DFT results

Crystal, System, Theory, Remark, "Removal energy (at the easiest site found, with any ligands taken from the surface) [eV]"
"Ge(100)-(2×1), with one H on each dimer atom, after replacing 3.1 H per nm² by Cl", "removal of one surface atom as GeCl(g), 1.28 nm² cell", r2SCAN+rVV10, not checked against measurements; an upper bound, 5.08
"HCl-adsorbed hydroxylated hexagonal La2O3(0001) (5.0 HCl nm⁻², rearranged OH termination)", "removal of one surface atom as H2O(g), cell area 1.20 nm²", rev-vdW-DF2//r2SCAN+rVV10, "not checked against measurements; a rebuilt layer, which a real surface needn't reach; an upper bound", 1.69
ZrN(100) + 9.5 H/nm² (adsorbed on the bare surface), "removal of one surface atom as Zr(g), cell area 0.84 nm²", rev-vdW-DF2//r2SCAN+rVV10, not checked against measurements; an upper bound, 11.13
InP(110) + 2.0 O/nm² (adsorbed on the bare surface), "removal of one surface atom as PO(g), cell area 1.47 nm²", r2SCAN+rVV10, "not checked against measurements; a rebuilt layer, which a real surface needn't reach; an upper bound", 5.27
initially bare (110)-oriented GaAs after a surface uptake of 4.4 × 10¹⁴ HCl/cm², "removal of one surface atom as AsCl3(g), cell area 1.35 nm²", HSE06//r2SCAN+rVV10, not checked against measurements; an upper bound, 5.38
clean 4H-SiC(11-20) after uptake of 0.9 HBr/nm², "removal of one surface atom as SiBr(g), cell area 1.07 nm²", r2SCAN+rVV10, not checked against measurements; an upper bound, 8.89
initially bare rutile-phase GeO2(110) with O replaced by F (2 F per O) at an areal density of 8.4 O nm⁻², "removal of one surface atom as GeF4(g), cell area 1.07 nm²", HSE06//r2SCAN+rVV10, not checked against measurements; an upper bound; sensitive to the slab's thickness, 0.57
"W(110)-(2×1)-O (0.5 ML, threefold hollow sites) after adsorption of 3.5 F atoms/nm²", "removal of one surface atom as WO2F2(g), cell area 1.13 nm²", r2SCAN+rVV10, not checked against measurements; an upper bound, 8.07
"Br-adsorbed Rh(111) (θ = 8.0 Br/nm², initially adsorbate-free surface)", "removal of one surface atom as RhBr3(g), cell area 0.75 nm²", RPBE//r2SCAN+rVV10, not checked against measurements; an upper bound; r2SCAN+rVV10's magnetism here may be an artefact, 2.20
"Si(111)(2×2) + 19.5 F/nm², adsorbed on the bare adatom–rest-atom surface", "removal of one surface atom as SiF4(g), cell area 1.53 nm²", rev-vdW-DF2//r2SCAN+rVV10, "not checked against measurements; a rebuilt layer, which a real surface needn't reach; an upper bound", 1.27
"Br-covered (11.5 per nm²) rearranged C54-TiSi2(001), starting from the bare surface", "removal of one surface atom as SiBr4(g), cell area 1.57 nm²", RPBE//r2SCAN+rVV10, "not checked against measurements; a rebuilt layer, which a real surface needn't reach; an upper bound", -0.44
"NbN(100), bare before modification, with each of 2.6 N per nm² replaced by 3 F", "removal of one surface atom as NbF5(g), cell area 0.78 nm²", rev-vdW-DF2//r2SCAN+rVV10, not checked against measurements; an upper bound, 4.27
"tetragonal SrTiO3(001) (TiO2 termination), clean at the outset, carrying 14.9 adsorbed HF per nm²", "removal of one surface atom as H2O(g), cell area 1.21 nm²", r2SCAN+rVV10, "not checked against measurements; a rebuilt layer, which a real surface needn't reach; an upper bound", 1.03
"amorphous SiO2 with OH (rearranged, 5.5 HCl adsorbed per nm²)", "removal of one surface atom as SiCl4(g), cell area 1.45 nm²", rev-vdW-DF2//r2SCAN+rVV10, "not checked against measurements; a rebuilt layer, which a real surface needn't reach; an upper bound; one patch of a glass that a learned potential made", 1.69
fluorinated anatase TiO2(001) (4.7 terminal F per nm²) with 6.2 HF per nm² adsorbed on it, "removal of one surface atom as H2O(g), cell area 1.28 nm²", rev-vdW-DF2//r2SCAN+rVV10, "not checked against measurements; a rebuilt layer, which a real surface needn't reach; an upper bound", 0.89
In0.5Ga0.5As(110) + 4.1 Cl/nm² (adsorbed on the bare surface), "removal of one surface atom as GaCl3(g), cell area 1.46 nm²", rev-vdW-DF2//r2SCAN+rVV10, "not checked against measurements; a rebuilt layer, which a real surface needn't reach; an upper bound; the alloy is an ordered stand-in", 2.23
Si–Co–Si-terminated CoSi2(111) dosed from the pristine state to 8.2 adsorbed Cl per nm², "removal of one surface atom as SiCl4(g), cell area 1.10 nm²", rev-vdW-DF2//r2SCAN+rVV10, not checked against measurements; an upper bound, 3.73
GaN(0001):F (3 F per 4 top Ga) + 5.7 HF nm⁻², "removal of one surface atom as GaF3(g), cell area 1.05 nm²", RPBE//r2SCAN+rVV10, "not checked against measurements; a rebuilt layer, which a real surface needn't reach; an upper bound; the polar slab has an unscreened field", 1.53
"initially bare Ru(0001), after adsorbing 11.9 I per nm²", "removal of one surface atom as RuI2(g), 0.76 nm² cell", r2SCAN+rVV10, "not checked against measurements; a rebuilt layer, which a real surface needn't reach; an upper bound", 2.75
"diamond(100)-(2×1), with one H on each dimer atom, after replacing 15.8 H per nm² by Br", "removal of one surface atom as CBr4(g), cell area 1.01 nm²", rev-vdW-DF2//r2SCAN+rVV10, "not checked against measurements; a rebuilt layer, which a real surface needn't reach; an upper bound", 2.63
"Cl-adsorbed Pd(111) (θ = 11.4 Cl/nm², initially adsorbate-free surface)", "removal of one surface atom as Pd(g), cell area 0.79 nm²", r2SCAN+rVV10, "not checked against measurements; a rebuilt layer, which a real surface needn't reach; an upper bound; its electronic state is in doubt; r2SCAN+rVV10's magnetism here may be an artefact", 4.71
initially clean amorphous Al2O3 after adsorption of 2.7 HBr/nm², "removal of one surface atom as AlBr3(g), cell area 1.11 nm²", HSE06//r2SCAN+rVV10, "not checked against measurements; a rebuilt layer, which a real surface needn't reach; an upper bound; one patch of a glass that a learned potential made", 6.38
"I-adsorbed Nb(110) (θ = 6.5 I/nm², initially adsorbate-free surface)", "removal of one surface atom as NbI3(g), cell area 0.92 nm²", rev-vdW-DF2//r2SCAN+rVV10, not checked against measurements; an upper bound, 8.37
"O-adsorbed Au(111) (θ = 6.9 O/nm², initially adsorbate-free surface)", "removal of one surface atom as AuO(g), cell area 0.87 nm²", r2SCAN+rVV10, "not checked against measurements; a rebuilt layer, which a real surface needn't reach; an upper bound", 4.73